According to PBE0-D3(BJ) on r2SCAN+rVV10 geometries, the reaction Si-O + H2S → Si-SH + H-O of one molecule with one Si-O bond in amorphous HfSiO4 (lowest found in a search over such bonds) (remark: the same calculation in r2SCAN+rVV10 missed its lab check on reaction energies; a learned potential made the glass; the search is unsure in glasses with a metal; the attacked bond doesn't fully break) has a product-state energy with the free molecule plus empty glass as the zero of energy (negative = more stable) of -0.40 eV.
At the r2SCAN+rVV10//rev-vdW-DF2 level, H loss from cyclo[CH2CH2CH2CH2CH2CH2]* to the surface, giving cyclo[CH2CH2CH2CH2CH2CH]* + H*, on Pt(111) (remark: not checked against measurements) shows a Δ_rE for separately adsorbed species of -0.28 eV.
At the optB88-vdW//rev-vdW-DF2 level, the reaction CH3N* → CH3* + N* on Si/Ti-terminated Ti5Si3(0001) (remark: not checked against measurements; the program warned about an electronic state; an adsorbed atom has sunk below the surface) shows a Δ_rE for separately adsorbed species of -2.91 eV.
According to r2SCAN+rVV10, the etch step *La + *OH + HBr(g) → *La-Br + H2O(g) (HBr turning OH into H2O; once the site has reacted with 1 HBr) on unpassivated hexagonal La2O3(0001) (1.20 nm² cell) (remark: not checked against measurements) has a relative energy of the separated products (separated reactants = 0) of -0.62 eV.
According to HSE06-D3(BJ)//r2SCAN+rVV10, the reaction SbH3(g) → SbH2* + H* (dissociative adsorption; SbH2 goes to the Sn atom and H to the Ge atom) at the two atoms of one dimer (bare Ge and bare Sn) on otherwise H-terminated Ge(001)-(2×1) (2.56 nm² cell) (remark: not checked against measurements; one fragment hasn't reached its own site; other bonds change too) has an energy of reaction, from isolated reactants to product of -1.81 eV.
At the RPBE//rev-vdW-DF2 level, the elementary step CH3CH2OH* → CH3CH2O* + H* on Cl-covered Ru(0001) with 5.9 preadsorbed Cl atoms per nm² (1.02 nm² cell) (remark: not checked against measurements) shows a Δ_rE for separately adsorbed species of 0.42 eV.
According to r2SCAN+rVV10//rev-vdW-DF2, the reaction Zn(iPr-amd)(C2H5)* → Zn(iPr-amd)* + C2H5* on Co(0001) (iPr-amd: N,N'-diisopropylacetamidinate) (remark: this method puts whole depositions too far uphill) has a Δ_rE for separately adsorbed species of -0.36 eV.
At the RPBE//rev-vdW-DF2 level, NH3(ad) → NH2(ad) + H(ad) on EtCp/Rh(211) (EtCp precoverage 1.7 × 10¹⁴ cm⁻²) (1.78 nm² cell) (remark: not checked against measurements) shows a Δ_rE for separately adsorbed species of -0.33 eV.